Simulation summary

BaSe<sub>2</sub>S (space group P-42<sub>1</sub>m, tetragonal) was studied in PET-OMat-S (machine-learned potential), where its arithmetic mean of the Voigt and Reuss shear moduli equals 13.96 GPa, its modulus of elasticity (Hill average) equals 36.22 GPa, its elastic stiffness constant C<sub>11</sub> equals 42.91 GPa, its elastic stiffness constant C<sub>12</sub> equals 32.06 GPa, its elastic stiffness constant C<sub>13</sub> equals 17.42 GPa and its elastic stiffness constant C<sub>33</sub> equals 49.53 GPa. Within PET-OMat-S (machine-learned potential), the Pt-Pd-Co-Ni compound PtPdCoNi<sub>3</sub> (space group R3m, rhombohedral) is found to have an arithmetic mean of the Voigt and Reuss shear moduli of 66.92 GPa, a modulus of elasticity (Hill average) of 178.7 GPa, an ω<sub>max</sub>(Γ) of the simulation cell of 381.9 cm⁻¹, a Hill-averaged Poisson ratio of 0.335, a polycrystalline P-wave velocity of 4.758 km/s and a polycrystalline shear wave velocity of 2.369 km/s. Within PET-MAD-S 1.6 (machine-learned potential), ordered NaBeSb<sub>0.5</sub>As<sub>0.5</sub> (space group P-6m2, hexagonal) (1/1 superlattice) is found to have an arithmetic mean of the Voigt and Reuss shear moduli of 29.19 GPa, a modulus of elasticity (Hill average) of 69.81 GPa, an ω<sub>max</sub>(Γ) of the simulation cell of 604.6 cm⁻¹, a Hill-averaged Poisson ratio of 0.196, a polycrystalline P-wave velocity of 4.732 km/s and a polycrystalline shear wave velocity of 2.911 km/s. Ra<sub>4</sub>SO<sub>3</sub> (space group C2/m, monoclinic) was studied in PET-MAD-S 1.6+D3(BJ) (machine-learned potential), where its arithmetic mean of the Voigt and Reuss shear moduli equals 17.65 GPa, its modulus of elasticity (Hill average) equals 46.98 GPa, its ω<sub>max</sub>(Γ) of the simulation cell equals 395.8 cm⁻¹, its alloy formation enthalpy from the P63/mmc parent compounds RaO and RaS equals 58.09 meV atom⁻¹, its Hill-averaged Poisson ratio equals 0.331 and its polycrystalline P-wave velocity equals 3.058 km/s.